Relaxed structures from a DFT study of Mo on Al's site near the interface of amorphous Al2O3 on amorphous InGaZnO4

They can include metastable forms and reference structures, such as a clean host or a free molecule. Learned potentials proposed many of the starting structures, and made any amorphous part.

A periodic cell (Al51Ga20In20MoO158Zn20, charge -1), relaxed in r2SCAN:
270
Lattice="11 0 0 0 11 0 0 0 25.6374" pbc="T T T"
O 7.594 9.565 0.086
O 0.27 9.916 0.181
Ga 8.41 3.698 0.307
In 2.599 4.009 0.465
Zn 6.907 0.253 0.732
Zn 3.57 0.606 0.754
In 9.387 9.068 1.013
O 8.929 5.302 1.128
O 3.95 5.506 1.08
In 3.465 7.566 1.131
O 1.341 7.732 1.127
In 10.914 6.128 1.165
O 6.269 7.196 1.165
O 5.815 3.18 1.26
Ga 5.737 5.108 1.252
O 9.229 2.631 1.578
O 3.362 9.809 1.574
O 0.448 0.912 1.705
O 3.02 2.296 1.654
Zn 0.14 2.863 1.67
Zn 1.471 9.771 1.822
O 0.997 4.525 2.146
O 5.742 0.328 2.32
O 8.788 10.58 2.38
O 9.654 7.528 2.513
Ga 5.831 2.119 2.732
Ga 10.355 0.275 3.044
O 6.348 5.374 3.005
Zn 8.461 5.827 3.044
O 4.206 7.641 3.086
Ga 2.813 2.086 3.481
Zn 8.927 2.865 3.481
O 0.407 9.727 3.475
In 4.284 9.892 3.511
O 1.106 6.76 3.72
O 7.3 1.994 3.801
Ga 10.758 7.991 3.944
O 2.812 0.346 3.986
O 4.564 2.663 3.959
Ga 1.34 4.914 3.976
O 6.143 9.229 4.077
In 7.35 10.876 4.084
O 9.412 4.537 4.242
Zn 4.958 4.61 4.232
O 1.52 3.042 4.341
In 5.989 7.224 4.26
O 10.143 1.427 4.433
Zn 2.894 7.156 4.45
O 3.168 5.198 4.639
O 7.886 6.78 4.982
Zn 1.612 10.236 5.046
O 3.05 8.932 5.186
O 8.7 10.075 5.46
O 5.962 0.567 5.603
Zn 10.963 3.082 5.646
O 6.173 4.069 5.648
O 10.61 8.168 5.73
Ga 5.517 2.327 5.801
O 0.778 4.995 5.894
In 8.287 4.841 6.003
O 4.974 6.877 6.116
In 9.675 0.621 6.416
In 2.596 4.168 6.525
O 3.77 2.409 6.555
In 8.592 8.23 6.553
O 9.311 2.778 6.689
O 0.745 10.799 6.708
Zn 0.253 6.632 6.764
In 3.955 8.433 7.059
Zn 2.47 1.029 7.25
O 1.17 2.561 7.217
O 9.383 6.314 7.318
Zn 5.662 5.571 7.446
O 3.892 10.573 7.468
O 1.784 7.758 7.597
O 6.788 8.869 7.615
In 6.149 10.911 7.585
O 5.978 2.087 7.883
O 7.364 4.618 7.904
Ga 0.771 9.328 7.869
O 8.228 0.529 7.953
O 3.979 4.646 8.013
In 7.977 2.651 8.433
Ga 4.369 2.848 8.451
O 10.088 8.921 8.506
In 0.226 2.844 9.039
Zn 8.65 5.587 9.017
O 4.17 8.546 9.179
O 3.232 1.536 9.265
O 5.926 6.367 9.304
O 1.782 9.912 9.379
Ga 3.649 10.439 9.388
O 9.447 3.811 9.542
Zn 2.335 7.634 9.572
In 6.502 8.388 9.71
O 10.37 1.077 9.801
O 1.769 3.867 9.889
In 8.594 10.728 9.945
O 5.4 10.862 9.932
Ga 10.136 7.958 10.133
O 4.793 3.424 10.267
Ga 4.841 5.32 10.343
O 8.511 7.051 10.286
O 0.625 6.917 10.363
O 7.713 1.768 10.452
Zn 0.693 10.931 10.617
Zn 5.823 1.678 10.692
O 3.287 6.376 10.752
Ga 2.87 2.692 10.903
O 10.274 9.47 11.301
O 1.855 1.237 11.536
In 9.199 2.768 11.541
In 1.393 5.258 11.504
O 3.362 9.379 11.825
Zn 7.657 6.254 11.94
Ga 4.27 7.547 11.928
O 5.513 5.94 12.042
O 5.884 8.562 11.954
O 10.951 3.714 12.065
Zn 5.035 10.42 12.247
O 2.957 3.961 12.296
O 5.018 1.355 12.424
O 8.173 4.469 12.36
O 10.107 1.198 12.863
Ga 9.912 8.932 13.04
Ga 0.967 1.27 13.115
O 8.353 7.817 13.111
Zn 4.293 4.846 13.283
Ga 2.32 9.082 13.332
O 3.318 7.324 13.473
O 0.613 8.205 13.484
O 0.808 5.487 13.664
Ga 6.728 8.475 13.71
Ga 5.877 2.124 13.808
Al 0.044 3.935 13.808
O 7.722 2.205 13.865
O 1.525 10.726 13.939
Al 7.879 4.038 14.029
O 6.299 10.225 14.043
O 5.888 3.981 14.126
O 1.074 2.612 14.332
O 9.542 9.917 14.537
Al 0.7 6.881 14.663
In 9.284 1.048 14.801
O 9.565 3.808 14.807
O 7.595 5.539 15.014
O 5.79 7.552 15.149
O 3.139 9.192 15.111
O 4.132 5.646 15.278
Al 3.714 7.464 15.286
O 5.342 1.445 15.466
Al 5.867 5.43 15.543
O 10.227 7.163 15.591
Al 1.964 10.392 15.662
Al 6.223 10.908 15.659
O 2.028 6.749 15.777
O 3.099 3.362 15.871
Al 9.867 8.923 15.965
Al 1.425 2.498 16.108
Al 2.527 5.028 16.109
Al 8.649 6.47 16.124
O 7.862 0.274 16.238
O 2.255 0.958 16.323
O 8.225 8.246 16.347
O 10.569 1.849 16.428
O 0.752 4.235 16.435
O 0.481 9.618 16.391
Al 4.602 2.729 16.488
Al 9.901 3.554 16.668
O 5.76 4.066 16.79
O 5.573 9.714 16.771
Al 6.515 8.13 16.869
O 8.097 2.796 17.216
O 9.008 5.096 17.214
O 6.802 6.327 17.322
O 4.058 7.634 17.291
Al 7.313 4.337 17.596
O 2.764 10.12 17.718
Al 7.936 1.144 17.773
Al 4.245 9.286 17.837
O 2.666 5.186 17.884
O 4.292 1.897 17.981
O 1.568 2.494 18.125
Al 1.007 9.528 18.099
Al 2.642 0.995 18.171
Al 2.821 6.854 18.33
O 10.32 3.442 18.538
Al 1.183 4.285 18.475
O 1.438 7.898 18.57
O 10.25 9.044 18.625
O 6.513 0.525 18.654
Al 10.924 1.757 18.715
O 6.748 8.457 18.686
O 9.354 0.78 18.766
O 0.898 0.145 18.875
O 0.163 5.702 18.89
Al 7.253 6.763 19.117
Al 9.504 4.993 19.2
O 7.487 4.699 19.331
O 8.985 6.789 19.326
Al 10.743 7.388 19.275
Al 5.129 1.478 19.492
O 4.596 9.332 19.647
Al 9.523 10.265 19.665
Al 6.424 9.945 19.758
O 3.362 0.84 19.927
O 3.527 6.731 19.96
O 1.937 4.218 20.305
O 6.014 6.382 20.362
O 0.474 1.857 20.505
O 5.967 2.804 20.463
O 8.022 10.126 20.498
Al 4.896 7.752 20.747
Al 1.009 0.142 20.758
Al 6.21 4.618 20.762
O 5.632 0.333 20.898
O 9.788 4.676 20.94
O 2.107 9.694 20.891
Al 2.988 5.447 21.039
O 0.139 7.428 21.005
Al 3.787 10.436 20.971
O 10.459 10.348 21.114
Al 1.35 2.997 21.439
O 6.23 8.763 21.511
O 4.438 4.627 21.741
Al 6.65 1.665 21.765
Al 0.106 5.726 21.785
Al 1.681 8.112 21.79
O 1.87 6.243 22.148
O 3.679 8.175 22.051
Al 7.621 9.623 22.143
O 8.282 2.357 22.215
O 7.191 4.805 22.318
Al 8.91 4.168 22.392
O 2.717 2.425 22.488
O 1.041 0.386 22.576
O 0.491 3.957 22.615
O 3.895 10.935 22.758
Al 4.173 3.307 22.905
Al 10.62 10.211 22.894
O 7.128 0.172 23.014
O 9.069 9.048 22.994
O 5.59 2.237 23.118
O 9.858 5.901 23.077
Al 2.492 0.835 23.331
O 0.736 8.778 23.273
Al 5.412 0.083 23.712
Al 6.629 5.672 23.743
Al 9.38 7.439 23.722
Al 4.166 8.116 23.711
Al 8.636 1.627 23.826
O 5.269 6.753 23.979
O 9.994 0.52 24.155
O 9.332 3.532 24.177
O 7.712 7.015 24.162
Al 0.12 3.926 24.306
O 5.364 9.361 24.259
O 4.114 3.508 24.655
O 2.811 8.113 24.777
O 2.187 0.547 24.996
Al 1.023 8.397 25.031
Al 5.739 2.684 25.098
O 6.67 4.549 25.137
O 7.519 1.986 25.191
O 0.996 5.161 25.189
O 10.264 7.642 25.236
O 5.195 0.903 25.277
O 0.608 2.574 25.315
Mo 6.43 8.018 25.277
Al 0.452 0.749 25.473

A periodic cell (Al51Ga20In20MoO158Zn20, net moment 3 μB), relaxed in r2SCAN:
270
Lattice="11 0 0 0 11 0 0 0 25.6374" pbc="T T T"
O 7.659 9.592 0.114
O 0.299 9.932 0.199
Ga 8.339 3.74 0.299
In 2.54 3.932 0.467
Zn 6.988 0.307 0.731
Zn 3.568 0.54 0.696
O 5.811 7.193 0.9
O 8.93 5.332 1.09
In 3.487 7.498 1.145
O 1.355 7.736 1.142
In 9.441 9.101 1.054
O 5.811 3.227 1.211
Ga 5.663 5.203 1.166
O 3.82 5.405 1.216
In 10.926 6.135 1.177
O 3.071 2.217 1.635
O 9.097 2.653 1.599
O 3.346 9.791 1.575
O 0.399 0.953 1.721
Zn 0 2.883 1.659
Zn 1.462 9.706 1.845
O 0.935 4.477 2.159
O 5.797 0.285 2.329
O 8.766 10.617 2.422
O 9.632 7.54 2.52
Ga 5.773 2.106 2.615
O 6.361 5.49 2.915
Zn 8.431 5.815 2.985
Ga 10.342 0.303 3.081
O 4.245 7.663 3.109
Ga 2.807 2.029 3.438
Zn 8.846 2.872 3.513
O 0.373 9.726 3.481
In 4.244 9.859 3.499
O 1.041 6.71 3.693
O 7.163 2.068 3.815
O 4.562 2.661 3.917
Ga 1.304 4.864 3.978
Ga 10.722 7.973 3.97
O 2.849 0.337 4.09
Zn 4.97 4.674 4.08
In 7.359 10.908 4.132
O 9.364 4.546 4.247
O 1.565 2.995 4.333
Zn 2.846 7.104 4.347
In 6.012 7.298 4.303
O 6.019 9.358 4.411
O 10.082 1.463 4.472
O 3.172 5.168 4.586
O 7.919 6.858 4.986
Zn 1.572 10.189 5.045
O 2.945 8.844 5.143
O 8.753 10.053 5.461
Ga 5.653 2.394 5.553
O 6.164 4.183 5.575
Zn 0.094 2.963 5.673
O 10.642 8.126 5.769
O 6.495 0.838 5.913
O 0.824 4.92 5.903
In 8.296 4.953 5.982
O 5.018 6.809 6.126
In 2.75 4.082 6.444
In 9.746 0.55 6.474
O 4.076 2.337 6.614
In 8.64 8.227 6.58
O 0.812 10.76 6.742
Zn 0.269 6.546 6.761
O 9.661 2.652 6.996
In 3.864 8.299 6.962
Zn 2.676 0.935 7.144
O 1.445 2.543 7.192
O 4.101 10.405 7.34
Zn 5.646 5.398 7.386
O 9.389 6.305 7.395
O 1.726 7.69 7.625
In 6.315 10.817 7.68
O 7.408 4.447 7.815
O 7.003 8.807 7.787
Ga 0.792 9.303 7.912
O 8.399 0.419 8.122
O 3.991 4.524 8.069
In 8.057 2.558 8.505
O 6.044 1.875 8.626
Ga 4.381 2.715 8.569
O 10.094 9.053 8.642
In 0.221 3.065 8.828
Zn 8.516 5.53 9.036
O 4.173 8.33 9.075
O 3.286 1.188 9.15
O 5.925 6.124 9.274
Ga 3.839 10.227 9.25
O 1.92 9.775 9.372
O 10.898 1.141 9.587
O 9.405 3.811 9.644
Zn 2.244 7.613 9.593
In 6.3 8.157 9.664
O 5.66 10.401 9.842
O 1.717 3.895 9.999
In 9.318 10.898 9.963
Zn 1.595 0.525 10.145
O 8.314 7.07 10.248
Ga 9.984 7.902 10.156
Ga 4.689 5.28 10.322
O 4.559 3.409 10.395
O 0.493 6.931 10.398
Zn 6.081 1.287 10.549
O 8.035 1.491 10.582
O 3.2 6.404 10.77
Ga 2.892 2.989 11.183
O 9.769 9.373 11.324
In 1.259 5.342 11.585
O 2.174 1.4 11.724
In 9.173 2.836 11.684
O 3.393 9.361 11.82
O 5.441 5.922 12.011
Zn 7.527 6.262 11.962
Ga 4.233 7.505 11.971
O 5.904 8.48 11.974
O 5.22 1.225 12.25
O 10.944 3.707 12.164
O 8.136 4.524 12.412
Zn 5.033 10.324 12.353
O 2.853 4.218 12.529
O 10.131 1.125 12.804
Ga 0.955 1.297 13.076
Ga 9.808 8.918 13.113
O 8.318 7.723 13.236
Ga 2.299 9.125 13.31
Zn 4.367 4.886 13.415
O 0.568 8.263 13.424
O 3.268 7.358 13.508
Ga 5.942 2.037 13.689
O 0.652 5.576 13.683
O 7.795 2.191 13.813
Ga 6.708 8.434 13.762
Al 0.007 3.985 13.907
O 1.526 10.76 13.911
O 5.88 3.841 14.029
Al 7.765 4.057 14.069
O 6.281 10.19 14.06
O 0.996 2.603 14.351
O 9.506 9.915 14.609
Al 0.685 6.975 14.655
In 9.316 1.043 14.792
O 9.487 3.867 14.849
O 7.48 5.571 15.056
O 3.135 9.247 15.1
O 5.755 7.611 15.226
O 4.145 5.704 15.339
Al 3.67 7.52 15.315
O 5.33 1.445 15.377
O 10.242 7.228 15.618
Al 1.959 10.446 15.635
Al 6.204 10.928 15.658
O 3.082 3.406 15.837
Al 5.839 5.69 15.827
O 2.003 6.785 15.768
Al 8.681 6.478 16.034
Al 1.411 2.535 16.102
Al 2.504 5.064 16.105
Al 9.854 8.964 16.081
O 7.843 0.293 16.229
O 2.252 1.004 16.302
O 10.543 1.872 16.45
Al 4.612 2.762 16.398
O 0.719 4.269 16.385
O 8.21 8.221 16.373
O 0.498 9.661 16.371
Al 9.854 3.579 16.673
O 5.752 4.101 16.778
O 5.56 9.761 16.8
Al 6.527 8.212 16.926
O 8.083 2.809 17.22
O 8.939 5.146 17.207
O 3.994 7.686 17.293
O 6.64 6.387 17.384
Al 7.291 4.323 17.612
O 2.754 10.179 17.716
Al 7.919 1.157 17.763
Al 4.216 9.328 17.845
O 4.308 1.936 17.916
O 2.623 5.224 17.876
Al 2.653 1.054 18.137
O 1.552 2.537 18.102
Al 1.012 9.578 18.077
Al 2.776 6.89 18.333
O 10.3 3.486 18.52
Al 1.149 4.322 18.473
O 10.195 9.077 18.525
O 6.501 0.556 18.648
O 1.406 7.951 18.576
Al 10.9 1.786 18.677
O 6.753 8.506 18.718
O 9.334 0.807 18.755
O 0.126 5.75 18.848
O 0.863 0.177 18.857
Al 7.221 6.793 19.138
Al 9.475 5.04 19.192
O 7.467 4.736 19.33
O 8.954 6.829 19.336
Al 10.709 7.428 19.251
Al 5.122 1.526 19.454
O 4.578 9.366 19.643
Al 9.504 10.287 19.634
Al 6.403 9.992 19.766
O 3.362 0.9 19.883
O 3.507 6.754 19.945
O 1.886 4.263 20.297
O 5.964 2.831 20.448
O 5.989 6.411 20.378
O 0.443 1.888 20.475
O 8.01 10.17 20.489
Al 0.972 0.174 20.731
Al 4.874 7.787 20.735
Al 6.188 4.642 20.761
O 5.605 0.369 20.88
O 9.784 4.704 20.921
O 2.094 9.748 20.866
Al 3.769 10.498 20.939
Al 2.97 5.471 21.026
O 0.124 7.458 20.981
O 10.447 10.333 21.085
Al 1.316 3.019 21.421
O 6.211 8.795 21.508
O 4.416 4.638 21.719
Al 6.638 1.683 21.756
Al 0.106 5.745 21.762
Al 1.665 8.149 21.757
O 3.632 8.201 22.014
O 1.855 6.271 22.134
Al 7.617 9.646 22.121
O 8.275 2.365 22.211
O 7.195 4.828 22.295
Al 8.911 4.183 22.373
O 1.001 0.423 22.548
O 2.691 2.449 22.459
O 0.462 3.961 22.611
O 3.864 10.969 22.733
Al 4.146 3.327 22.891
Al 10.609 10.233 22.879
O 7.085 0.164 23
O 9.061 9.067 22.987
O 5.569 2.257 23.105
O 9.881 5.912 23.07
Al 2.458 0.863 23.3
O 0.741 8.803 23.269
Al 5.38 0.102 23.685
Al 6.626 5.698 23.712
Al 9.431 7.46 23.705
Al 4.124 8.078 23.654
Al 8.662 1.682 23.832
O 5.254 6.754 23.906
O 9.991 0.537 24.166
O 9.312 3.546 24.174
O 7.766 7.01 24.153
O 5.278 9.365 24.233
Al 0.096 3.961 24.304
O 4.081 3.513 24.644
O 2.832 8.075 24.795
O 2.165 0.574 24.968
Al 1.042 8.4 25.03
Al 5.714 2.693 25.064
O 6.652 4.567 25.091
Mo 6.505 8.138 25.11
O 7.503 1.992 25.17
O 0.985 5.174 25.198
O 10.289 7.666 25.234
O 5.2 0.898 25.268
O 0.584 2.602 25.329
Al 0.446 0.766 25.487

A periodic cell (Al51Ga20In20MoO158Zn20, charge +1), relaxed in r2SCAN:
270
Lattice="11 0 0 0 11 0 0 0 25.6374" pbc="T T T"
O 7.489 9.417 0.145
O 0.19 9.891 0.194
Ga 8.345 3.68 0.29
In 2.525 3.895 0.463
Zn 6.801 0.145 0.674
Zn 3.517 0.503 0.662
O 5.757 7.203 0.823
In 9.313 9.018 1.033
O 8.896 5.286 1.093
O 3.81 5.398 1.149
In 3.397 7.482 1.128
O 5.756 3.204 1.223
Ga 5.646 5.165 1.157
In 10.888 6.095 1.196
O 1.259 7.743 1.177
O 3.281 9.737 1.518
O 3.038 2.182 1.622
O 9.112 2.608 1.601
O 0.385 0.885 1.735
Zn 0.01 2.826 1.697
Zn 1.389 9.721 1.833
O 0.927 4.44 2.168
O 5.683 0.233 2.31
O 8.719 10.538 2.416
O 9.586 7.489 2.526
Ga 5.726 2.05 2.598
O 6.324 5.493 2.893
Zn 8.4 5.779 2.983
Ga 10.286 0.245 3.072
O 4.215 7.633 3.075
Ga 2.778 1.992 3.429
Zn 8.809 2.83 3.501
O 0.334 9.692 3.494
In 4.204 9.823 3.452
O 1.016 6.674 3.693
O 7.137 1.991 3.765
O 4.533 2.624 3.912
O 2.808 0.291 4.048
Ga 1.291 4.833 3.981
Ga 10.697 7.941 3.955
Zn 4.958 4.636 4.071
In 7.329 10.858 4.124
O 9.321 4.503 4.246
O 1.547 2.96 4.342
Zn 2.824 7.076 4.331
In 5.978 7.277 4.3
O 5.971 9.332 4.402
O 10.047 1.419 4.459
O 3.159 5.138 4.571
O 7.878 6.825 4.992
Zn 1.547 10.155 5.036
O 2.925 8.813 5.128
Ga 5.622 2.355 5.548
O 8.721 10.02 5.463
O 6.155 4.136 5.552
Zn 0.068 2.936 5.67
O 10.613 8.09 5.756
O 6.495 0.818 5.908
O 0.808 4.892 5.901
In 8.268 4.922 5.98
O 4.991 6.782 6.122
In 2.731 4.042 6.426
In 9.718 0.524 6.459
O 4.052 2.297 6.607
In 8.622 8.193 6.574
Zn 0.254 6.524 6.749
O 0.79 10.737 6.731
In 3.843 8.284 6.948
O 9.632 2.625 6.979
Zn 2.648 0.911 7.155
O 1.419 2.519 7.195
O 4.083 10.386 7.33
Zn 5.621 5.383 7.395
O 9.372 6.274 7.388
O 1.709 7.676 7.616
In 6.305 10.791 7.668
O 7.38 4.431 7.812
O 6.988 8.779 7.777
Ga 0.78 9.289 7.91
O 3.971 4.495 8.037
O 8.388 0.397 8.119
In 8.045 2.54 8.496
O 6.035 1.856 8.613
Ga 4.372 2.701 8.561
O 10.08 9.036 8.626
In 0.216 3.048 8.838
Zn 8.498 5.512 9.032
O 4.159 8.313 9.061
O 3.285 1.168 9.153
Ga 3.832 10.209 9.242
O 5.906 6.106 9.283
O 1.911 9.761 9.367
O 10.907 1.117 9.573
O 9.394 3.793 9.632
Zn 2.238 7.597 9.584
In 6.283 8.139 9.655
O 5.663 10.375 9.817
O 1.717 3.879 9.998
In 9.32 10.892 9.952
Ga 9.975 7.887 10.139
Zn 1.598 0.506 10.159
O 8.302 7.063 10.235
O 4.558 3.404 10.382
Ga 4.691 5.272 10.362
O 0.482 6.914 10.379
Zn 6.082 1.26 10.528
O 8.036 1.479 10.575
O 3.197 6.406 10.78
Ga 2.9 2.979 11.182
O 9.765 9.365 11.3
In 1.264 5.333 11.572
O 2.176 1.395 11.729
In 9.153 2.832 11.694
O 3.398 9.373 11.819
O 5.437 5.925 12.033
Zn 7.527 6.277 11.966
Ga 4.23 7.51 11.982
O 5.906 8.479 11.971
O 5.23 1.221 12.229
O 10.926 3.718 12.153
O 8.131 4.538 12.412
Zn 5.034 10.325 12.364
O 2.871 4.219 12.517
O 10.142 1.129 12.801
Ga 0.962 1.302 13.088
Ga 9.821 8.924 13.089
O 8.326 7.738 13.228
Ga 2.311 9.151 13.319
Zn 4.364 4.886 13.447
O 0.585 8.277 13.401
O 3.274 7.382 13.524
Ga 5.962 2.036 13.66
O 0.68 5.576 13.668
O 7.816 2.21 13.783
Ga 6.717 8.446 13.762
Al 10.998 4 13.893
O 1.534 10.773 13.934
O 5.88 3.833 14.038
Al 7.758 4.078 14.072
O 6.285 10.201 14.058
O 0.985 2.621 14.352
Al 0.719 6.981 14.625
O 9.526 9.934 14.579
In 9.329 1.063 14.787
O 9.489 3.887 14.856
O 7.485 5.598 15.057
O 3.155 9.272 15.109
O 5.786 7.644 15.249
O 5.346 1.461 15.348
Al 3.682 7.549 15.332
O 4.168 5.74 15.355
O 10.259 7.237 15.561
Al 1.981 10.466 15.662
Al 6.208 10.945 15.656
O 3.1 3.446 15.815
O 2.014 6.808 15.772
Al 5.861 5.759 15.86
Al 8.708 6.499 16.018
Al 9.89 8.966 16.02
Al 1.431 2.574 16.094
Al 2.527 5.098 16.12
O 7.852 0.327 16.211
O 2.26 1.042 16.294
Al 4.654 2.814 16.345
O 0.735 4.298 16.395
O 8.262 8.246 16.39
O 0.506 9.67 16.393
O 10.556 1.901 16.477
Al 9.856 3.611 16.679
O 5.779 4.154 16.78
O 5.585 9.78 16.819
Al 6.581 8.252 16.957
O 8.093 2.84 17.242
O 8.954 5.189 17.212
O 4.011 7.703 17.316
O 6.675 6.437 17.418
Al 7.315 4.371 17.62
O 2.776 10.216 17.698
Al 7.941 1.173 17.757
O 4.362 1.976 17.853
O 2.634 5.24 17.901
Al 4.231 9.35 17.86
Al 2.696 1.109 18.11
O 1.581 2.581 18.107
Al 1.034 9.6 18.098
Al 1.119 4.357 18.433
Al 2.821 6.9 18.377
O 10.314 3.519 18.515
O 6.534 0.554 18.647
Al 10.909 1.802 18.622
O 1.486 7.997 18.645
O 10.271 9.06 18.623
O 9.354 0.793 18.743
O 6.823 8.551 18.743
O 0.119 5.796 18.782
O 0.892 0.215 18.851
Al 9.501 5.077 19.224
Al 7.277 6.845 19.2
O 7.513 4.803 19.336
Al 10.807 7.432 19.332
Al 5.184 1.572 19.386
O 9.017 6.875 19.494
Al 9.506 10.281 19.648
O 4.582 9.389 19.667
O 3.442 0.999 19.829
Al 6.427 10.001 19.799
O 3.541 6.715 19.986
O 0.407 1.924 20.448
O 6.069 2.844 20.367
O 1.748 4.368 20.38
O 6.021 6.455 20.43
O 8.03 10.221 20.54
Al 0.939 0.239 20.719
Al 6.236 4.656 20.736
Al 4.857 7.816 20.815
O 5.636 0.407 20.885
O 9.847 4.683 20.933
O 2.163 9.915 20.852
Al 3.841 10.644 20.911
Al 3.043 5.388 21.012
O 0.519 7.269 21.046
O 10.501 10.253 21.078
Al 1.261 3.018 21.445
O 6.199 8.857 21.5
O 4.495 4.527 21.623
Al 6.691 1.728 21.69
Al 1.72 8.443 21.747
Al 0.203 5.631 21.845
O 3.522 8.125 22.076
O 8.316 2.37 22.192
Al 7.607 9.666 22.161
O 7.217 4.778 22.282
O 2.658 2.451 22.44
Al 8.945 4.159 22.381
O 0.933 0.496 22.537
O 2.269 5.914 22.534
O 3.85 0.036 22.7
O 0.411 3.919 22.672
Al 4.143 3.28 22.852
Al 10.58 10.253 22.893
O 7.173 0.241 23.012
O 9.894 5.948 23.042
O 9.059 9.056 22.986
O 5.57 2.209 23.055
Al 2.415 0.854 23.295
O 0.773 8.886 23.268
Al 3.416 6.984 23.433
Al 5.382 0.204 23.606
Al 6.569 5.622 23.672
Al 9.299 7.426 23.71
Al 8.537 1.559 23.794
O 5.09 6.564 23.802
O 7.595 7.028 24.032
O 5.45 9.474 24.13
O 9.936 0.511 24.167
O 9.281 3.568 24.198
Al 0.053 3.897 24.367
O 4.071 3.49 24.604
O 2.663 7.776 24.77
O 2.102 0.506 24.951
Mo 6.219 8.1 24.973
Al 0.943 8.363 25.039
Al 5.698 2.695 25.083
O 6.612 4.551 25.101
O 5.152 0.905 25.242
O 7.46 1.987 25.168
O 0.95 5.127 25.225
O 10.207 7.624 25.211
O 0.565 2.544 25.36
Al 0.384 0.717 25.492
